Within GFN1-xTB (tight binding), a neutral Se vacancy (site 2 of 3) in Pt2SSe3 [P-3m1] (36-atom cell) is found to have a near-Fermi-level density of states (DOS, window half-width ≈ 0.4 eV) of 0.347 states/eV per atom.
Within r²SCAN, substitutional oxygen on the nitrogen site in Ti2CN [R-3m] (doped with 25% oxygen) is found to have a near-Fermi-level density of states (DOS, window half-width ≈ 0.4 eV) of 0.328 states/eV per atom.
Within rev-vdW-DF2, substitutional chlorine on the selenium site in Pt2S2SeTe [P3m1] (1 out of 4) is found to have a near-Fermi-level density of states (DOS, window half-width ≈ 0.4 eV) of 0.331 states/eV per atom.
Within LDA, a neutral germanium-on-silicon antisite defect (next to 2 C) in Si4C3Ge [Pmm2] (32-atom supercell) is found to have a near-Fermi-level density of states (DOS, window half-width ≈ 0.4 eV) of 0.085 states/eV per atom.
A neutral hydrogen interstitial in Co3NiSi8 [Cmmm] (24-atom supercell) was studied in LDA, where its near-Fermi-level density of states (DOS, window half-width ≈ 0.4 eV) equals 0.210 states/eV per atom.
Substitutional tin on the antimony site in CuPt-type Ga2AsSb (doped with 14.3% tin) was studied in LDA, where its near-Fermi-level density of states (DOS, window half-width ≈ 0.4 eV) equals 0.145 states/eV per atom.
Within PBEsol, Pt substituting for Ag in HfAgGa2 [P4/mmm] (25% Pt) is found to have a near-Fermi-level density of states (DOS, window half-width ≈ 0.4 eV) of 0.400 states/eV per atom.
Within PBE, α-Ta2C (biaxially strained by -1.5% in the (0001) plane) is found to have a near-Fermi-level density of states (DOS, window half-width ≈ 0.4 eV) of 0.262 states/eV per atom.
Within PBE+D3(BJ), a neutral P-on-N antisite (site 1 of 5) in Al6N5P [P3m1] (36-atom cell) (remark: doubtful) is found to have a near-Fermi-level density of states (DOS, window half-width ≈ 0.4 eV) of 0.098 states/eV per atom.
Within PBEsol, a neutral fluorine interstitial in SnSiGe2 [R3m] (32-atom supercell) is found to have a near-Fermi-level density of states (DOS, window half-width ≈ 0.4 eV) of 0.102 states/eV per atom.
Within LDA, a neutral silicon vacancy (next to 5 Si, 2 Ta and 3 W) in TaW3Si8 [Pmmm] (24-atom supercell) is found to have a near-Fermi-level density of states (DOS, window half-width ≈ 0.4 eV) of 0.358 states/eV per atom.
Within PW91, a neutral rhodium vacancy in Al2Rh [P4/mmm] (24-atom supercell) is found to have a near-Fermi-level density of states (DOS, window half-width ≈ 0.4 eV) of 0.393 states/eV per atom.
Within PBEsol, a neutral native tin interstitial in AuCu3-type YSn3 (32-atom supercell) is found to have a near-Fermi-level density of states (DOS, window half-width ≈ 0.4 eV) of 0.515 states/eV per atom.
Co3Ir [Pm-3m] was studied in r²SCAN+rVV10, where its near-Fermi-level density of states (DOS, window half-width ≈ 0.4 eV) equals 0.923 states/eV per atom, its spin polarisation of the electronic states near the Fermi level equals -48.73 % and its largest local magnetic moment (spin contribution) equals 1.991 μB.
NaPd3O4 [Pm-3n] was studied in PBE (remark: doubtful), where its near-Fermi-level density of states (DOS, window half-width ≈ 0.4 eV) equals 0.492 states/eV per atom.
Ta2Se [P4/nmm] was studied in optB88-vdW, where its near-Fermi-level density of states (DOS, window half-width ≈ 0.4 eV) equals 0.551 states/eV per atom.
Within r²SCAN, WMo2CrN4 [P-3m1] is found to have a near-Fermi-level density of states (DOS, window half-width ≈ 0.4 eV) of 0.481 states/eV per atom.
Within PBE, a neutral lead vacancy in Pb2TiNbO6 [P4/mmm] (30-atom supercell) (remark: doubtful: the average over energy may be far from the value at the Fermi level itself, and can even change the other way) is found to have a near-Fermi-level density of states (DOS, window half-width ≈ 0.4 eV) of 0.134 states/eV per atom.
C substituting for N in WC-type NbN [P-6m2] (under -0.5% of biaxial strain in the (0001) plane, 12.5% C) was studied in PBEsol (remark: doubtful), where its near-Fermi-level density of states (DOS, window half-width ≈ 0.4 eV) equals 0.253 states/eV per atom.
MgZn2-type ScRu2 was studied in r²SCAN, where its near-Fermi-level density of states (DOS, window half-width ≈ 0.4 eV) equals 0.964 states/eV per atom.
Within PBEsol, WMo3N4 [P3m1] is found to have a near-Fermi-level density of states (DOS, window half-width ≈ 0.4 eV) of 0.384 states/eV per atom.
Within r²SCAN, GeSi2C2Sn [P3m1] is found to have a near-Fermi-level density of states (DOS, window half-width ≈ 0.4 eV) of 0.085 states/eV per atom.
Substitutional zirconium on the tungsten site (site 4 of 4) in W3Mo [Cmmm] (doped with 8.33% zirconium) was studied in PBEsol, where its near-Fermi-level density of states (DOS, window half-width ≈ 0.4 eV) equals 0.479 states/eV per atom.
Within PBE, substitutional lead on the tantalum site (site 1 of 2) in TaNbC2 [P-6m2] (1 out of 9) is found to have a near-Fermi-level density of states (DOS, window half-width ≈ 0.4 eV) of 0.407 states/eV per atom.
Co2MnWP2 [Pmn2_1] was studied in r²SCAN, where its near-Fermi-level density of states (DOS, window half-width ≈ 0.4 eV) equals 0.462 states/eV per atom, its spin polarisation of the electronic states near the Fermi level equals -3.74 % and its largest local magnetic moment (spin contribution) equals 3.335 μB.
Within PBE+D3, AlB2P2As [Cm] (with +3% equibiaxial strain parallel to (10-10) in the ordered crystal's frame) is found to have a near-Fermi-level density of states (DOS, window half-width ≈ 0.4 eV) of 0.271 states/eV per atom.
Within PBE, TiMo3N4 [P-6m2] is found to have a near-Fermi-level density of states (DOS, window half-width ≈ 0.4 eV) of 0.445 states/eV per atom.
Within WC, Ta2NbRu9 [Cmmm] is found to have a near-Fermi-level density of states (DOS, window half-width ≈ 0.4 eV) of 1.120 states/eV per atom.
Within vdW-DF-cx, substitutional molybdenum on the zirconium site in ZrTi3N4 [Pm-3m] (1 out of 4) is found to have a near-Fermi-level density of states (DOS, window half-width ≈ 0.4 eV) of 0.439 states/eV per atom.
Substitutional tantalum on the zirconium site in ZrPtS2Se2 [P3m1] (1 out of 4) was studied in LAK, where its near-Fermi-level density of states (DOS, window half-width ≈ 0.4 eV) equals 0.184 states/eV per atom.
Within PBEsol, a neutral copper vacancy in RuCuAl4 [R-3m] (24-atom supercell) is found to have a near-Fermi-level density of states (DOS, window half-width ≈ 0.4 eV) of 0.389 states/eV per atom.
Within PBEsol, substitutional tantalum on the zirconium site in ZrMoTe4 [P2_1/m] (doped with 25% tantalum) is found to have a near-Fermi-level density of states (DOS, window half-width ≈ 0.4 eV) of 0.451 states/eV per atom.